First-principles data

Calculations on a free-standing 1.19 nm diameter [10-10] nanowire of WC (space group P-6m2) (54 atoms per repeat, as W27C27, 300 K, current along the wire) with r²SCAN (remark: not checked against measurements; magnetic here, unlike the bulk, perhaps spuriously; the k-mesh may miscount a channel) yield a Sharvin conductance at a Fermi-level offset of -0.2 eV of 2.71 G₀, a Sharvin conductance at a Fermi-level offset of -0.1 eV of 2.60 G₀, a Sharvin conductance at a Fermi-level offset of +0.1 eV of 3.24 G₀ and a Sharvin conductance at a Fermi-level offset of +0.2 eV of 3.42 G₀.
Calculations on the reaction [CHO2]* + HfCl4 → Cl* + [CHO2]HfCl3* at a full inhibitor layer of HCOOH (bound by HCOOH → CHO2* + ½ H2; 6.7 per nm²) on bare (111) face of copper (1.48 nm² supercell, gas pressure 10 Pa) with transition-state theory on r²SCAN+rVV10 (remark: not checked against measurements; with estimated vibrations) yield an Arrhenius activation energy at 250 °C, relative to the adsorbed state of 0.11 eV, a log10 of the pre-exponential factor for the reaction from the adsorbed state in s⁻¹ at 250 °C of 13.1, a log10 of the surface reaction rate constant relative to the adsorbed state, k in s⁻¹, T = 250 °C of 12.1, a log10 kr (reverse reaction, kr in s⁻¹) at 250 °C of 7.6 and a log10 of the site-normalized forward reaction rate in s⁻¹ at 250 °C, treating the reaction as irreversible of 4.1.
Calculations on the gas-phase dissociative ionization e⁻ + HfCl(OMe)2 → HfCl(OMe) + OCH3⁺ (rearranged) + 2 e⁻ with CCSD(T)//ωB97X-D3(BJ) (remark: not checked against measurements; the spin-orbit correction may lower a closed shell slightly too much) yield a thermodynamic threshold (T = 0 K) of 12.14 eV.
Calculations on the reaction Ta(NMe2)5 → Ta(NMe2)4* + NMe2* (Ta(NMe2)5 = pentakis(dimethylamido)tantalum) at a full inhibitor layer of (dimethylamino)trimethylsilane (bound by SiMe3(NMe2) → SiC5H14N* + ½ H2; 1.9 per nm²) on bare (0001) face of ruthenium (slab cell with a surface area of 1.57 nm²) with r²SCAN+rVV10 (remark: not checked against measurements; a product has no bond to the surface, and might desorb; the inhibitors move aside, over an unknown barrier) yield an adsorbed-product state energy with respect to the isolated reactants of 0.47 eV.
With r²SCAN, we obtain for the F-F pair (FN–FN) in GaN (gallium nitride) (charge state +2) a Bader charge of one Ga atom 3.3 Å from the defect center of 1.09 e, a Bader charge of one N atom 3.5 Å from the defect center of -1.59 e, a Bader charge of one Ga atom 3.8 Å from the defect center of 1.65 e, a Bader charge of one N atom 4.2 Å from the defect center of -1.60 e, a Bader charge of one N atom 4.3 Å from the defect center of -1.60 e and a Bader charge of one N atom 4.9 Å from the defect center of -1.60 e.
With RPBE//r²SCAN+rVV10, we obtain for the etch step *PtF3 + *F → PtF4(g) (the Pt is an adatom, and takes F from the terrace) on Pt(111) with 3.7 F/nm² on the terrace (A = 1.07 nm² per surface cell) (remark: not checked against measurements; its electronic state is in doubt; the open-shell product is less sure) an overall barrier including desorption (largest rise from any state to a later one) of 0.63 eV.
With transition-state theory on HSE06-D3(BJ)//r²SCAN+rVV10 with a ωB97M-V cluster correction, we obtain for the etch step (*Si)(*SiF)2SiF + H2O(g) → (*Si)(*SiF)SiF(OH) + *SiHF (H2O breaking the Si-Si chain bond) on Si(110) with a single fluorine atom chemisorbed on each first-layer silicon atom (1.25 nm² slab model) (remark: r2SCAN+rVV10 missed its lab check on barriers) a log₁₀[r(1 Torr, 25 °C)/s⁻¹] for reaction from the gas phase (r per free site) of -43.0, a log₁₀[r(1 Torr, 250 °C)/s⁻¹] for reaction from the gas phase (r per free site) of -23.5, a log₁₀[r(1 Torr, 600 °C)/s⁻¹] for reaction from the gas phase (r per free site) of -12.9, a log base 10 of the per-second reaction rate constant of the adsorbed species at 25 °C of -38.8, a log base 10 of the per-second reaction rate constant of the adsorbed species at 250 °C of -17.0 and a log base 10 of the per-second reaction rate constant of the adsorbed species at 600 °C of -5.4.
Calculations on the gas-phase dissociation TiCp(OH) → Ti(OH) + Cp with B2GP-PLYP-D3(BJ)//ωB97X-D3(BJ) (remark: not checked against measurements; a ground state's spin is unsure) yield a bond dissociation energy at 0 K of 4.67 eV.